First-principles data

Task: estimate the LAK on r2SCAN geometries result for an O atom (bonded to 3 Ga and 1 Zn; 3.84 Å from the defect) at an O vacancy (charge +2; the missing O was bonded to 1 In and 2 Ga; nearest metals Ga at 2.1 Å, Ga at 2.3 Å, Ga at 2.5 Å, In at 2.9 Å and Ga at 2.9 Å) in amorphous In-Ga-Zn-O (In:Ga:Zn = 1:4:1) (remark: such values missed their lab check; a learned potential made the glass).
Answer: ¹⁷O NMR quadrupolar coupling parameter C_Q 2.86 MHz

Task: estimate the RPBE on r2SCAN geometries result for substitutional In on the Ta site in amorphous Ta36Si14N50 (averaged over sites) (remark: not checked against measurements; a learned potential made the glass; other atoms move most in some hops; some hops differ from the host atom's; only 1 site gave a value; sites were chosen for an easy hop of the host's atom).
Answer: ΔE_a vs Ta self-diffusion, vacancy hop (barrier difference − binding) -1.23 eV

Q: What does r2SCAN+rVV10//rev-vdW-DF2 give for cyclo[CH2CH2CH2CH2CHCH] adsorbed on MoSi2(112), tetragonal polymorph, Si-terminated (remark: the same calculation in rev-vdW-DF2 missed its lab check)?
A: The ΔE_ads (negative for stable adsorption) is -1.46 eV and the formation energy relative to CH4(g) and H2(g) is 4.46 eV.

Task: estimate the r2SCAN meta-GGA result for substitutional Li on the Al site in wurtzite aluminum nitride [No. 186] (most stable geometry for each charge state) (remark: not checked against measurements).
Answer: lowest eigenvalue of the elastic dipole tensor in charge state 0 (positive for lattice expansion) 2.6 eV, intermediate eigenvalue of the elastic dipole tensor in charge state 0 (positive for lattice expansion) 4.5 eV and maximum eigenvalue of the elastic dipole tensor P_ij for q = 0 (positive = expansive) 8.4 eV

Q: What does rev-vdW-DF2//r2SCAN+rVV10 give for the reaction Ru(C6H6)(chd) → C12H13Ru* + H* (by C-H scission; Ru(C6H6)(chd) = (benzene)(1,3-cyclohexadiene)ruthenium) on Pt(111) (clean surface) (1.07 nm² supercell) (remark: r2SCAN+rVV10 missed its lab check on barriers; a lower, reacted state exists; its electronic state is in doubt; the saddle may be that of another motion)?
A: The activation energy E_a referenced to the adsorbed state is 0.56 eV.

Task: estimate the r2SCAN+rVV10 result for Ge-doped monoclinic ZrO2 (P21/c) with 6.25% of cation sites substituted (in-plane lattice fixed to the polar phase's (111) plane at 0% biaxial strain, most stable orientation of this phase, one Zr30Ge2O64 special quasirandom structure) (remark: the monoclinic phase is strongly distorted).
Answer: ECN(Ge) 5.2, average bond distance of Ge to its bonded neighbors 1.905 angstrom, ECN(Zr) 6.1, average bond distance of Zr to its bonded neighbors 2.125 angstrom, ECN(O) 3.0 and average bond distance of O to its bonded neighbors 2.107 angstrom

Q: What does RPBE//rev-vdW-DF2 give for SiHCl2* → SiHCl* + Cl* on Co/Si-terminated CoSi(100) (remark: not checked against measurements)?
A: The reaction energy relative to isolated adsorbed species, without coadsorbate interactions is 0.15 eV.

Q: What does r2SCAN meta-GGA give for substitutional Sb on the Si site in disilicon dinitride oxide [No. 36]?
A: The no. of unpaired e⁻ (charge +1) is 0.0, the no. of unpaired e⁻ (charge 0) is 1, the no. of unpaired e⁻ (charge -1) is 0.0, the no. of unpaired e⁻ (charge -3) is 0.0, the no. of unpaired e⁻ (charge -4) is 1 and the local magnetic moment on the Sb atom in charge state -4, within its PAW sphere is 0.32 μ_B.